{"formula": "CdAlSbS", "sg": "R3m, no. 160", "xc": "r2SCAN meta-GGA", "magnetic moment [Bohr magnetons per atom]": 0.00}
{"formula": "strontium zincate", "sg": "Pnma, no. 62", "xc": "r2SCAN meta-GGA", "compression modulus [GPa]": 104}
{"formula": "lanthanum monogermanide(021) surface", "sg": "Cmcm, no. 63", "xc": "r2SCAN meta-GGA", "r2SCAN molecular adsorption energy of NH3 [eV]": -0.78}
{"formula": "Rb3PSe4", "sg": "I-43m, no. 217", "xc": "rev-vdW-DF2", "density [g/cm3]": 3.70, "formation energy ΔE_cp relative to the most competing phases [meV atom⁻¹]": 47}
{"formula": "zircon-type holmium vanadate", "xc": "r2SCAN meta-GGA", "high-frequency dielectric constant ε_∞ (r2SCAN)": 4.00}
{"formula": "Sr3Al2O6", "sg": "I4/mmm", "case": "neutral O vacancy, O-rich", "xc": "r2SCAN meta-GGA", "defect formation energy [eV]": 6.32}
{"formula": "LiNiFeO4", "sg": "P-1, no. 2", "xc": "r2SCAN meta-GGA", "compression modulus [GPa]": 131}
{"formula": "CdAs", "sg": "Pbca", "xc": "r2SCAN meta-GGA", "density [g/cm3]": 6.50, "formation energy ΔE_cp relative to the most competing phases [meV atom⁻¹]": 11, "E_coh per atom [eV/atom]": 2.12, "experiment": "density 6.63 g/cm³ (orthorhombic)"}
{"formula": "Hg7PtIn32Se24", "sg": "P1", "xc": "r2SCAN+rVV10", "compression modulus [GPa]": 23}
{"formula": "Ca2Al2O5", "sg": "Ima2", "xc": "r2SCAN+rVV10", "density [g/cm3]": 3.53, "formation energy ΔE_cp relative to the most competing phases [meV atom⁻¹]": -3, "E_coh per atom [eV/atom]": 6.27, "experiment": "density 3480 kg/m³ (orthorhombic, prepared at 2500 MPa, X-ray density)"}
{"formula": "α′-FeCo", "xc": "OFR2", "largest atomic magnetic moment [μB]": 2.88, "net magnetization [T]": 2.41, "absolute value of the spin polarization at E_F [%]": 54, "energy by which FM order is favored over the best competing order [meV per magnetic atom]": 240, "experiment": "ordered moment 2.9 μB (for Fe), saturation magnetisation 2.433 T (wairauite)"}
{"formula": "Y6In2O", "sg": "Fm-3m", "xc": "r2SCAN meta-GGA", "remark": "the magnetic order is undecided", "magnetic moment [Bohr magnetons per atom]": 0.39}
{"formula": "C14 SrMg2", "sg": "P63/mmc", "case": "(10-12) surface", "xc": "r2SCAN meta-GGA", "E_vac − E_F [eV]": 2.74}
{"formula": "ScNi3Ga2", "sg": "P-3m1, no. 164", "xc": "r2SCAN meta-GGA", "G [GPa]": 54, "Young's modulus of elasticity [GPa]": 143}
{"formula": "Al2HfO5", "sg": "Cmcm, no. 63", "xc": "DD-RSH-CAM with spin-orbit coupling", "theoretical energy band gap [eV]": 8.55}
{"formula": "Li2HfWO6", "sg": "R3, no. 146", "xc": "TASK", "theoretical difference between the minimum direct gap and the fundamental gap with the TASK functional [eV]": 0.07}